Computed values

compound, symmetry, functional, result
orthorhombic BaLaFeMoO6, Amm2, r2SCAN+U, volume 13.0 Å³/atom
orthorhombic Sr5Bi6NiO12Br6, Amm2, HSE, calculated band gap 3.24 eV